Computed values

formula; case; method; core-level Ta 4f7/2 binding energy (from the Fermi level, calibrated to one measured line) [eV]; core-level Ta 4f7/2 binding-energy shift (relative to the substrate's own line) [eV]
Ta(110) (clean surface); "surface Ta atom (bonded to 10 Ta, and to O of the adsorbate; 0.1 Å above the adsorbate-free surface's top heavy atom; one of 3 alike) beside adsorbed atomic O, coverage 0.81 per nm²"; PBEsol ΔSCF on r²SCAN+rVV10 geometries; 22.32; 0.75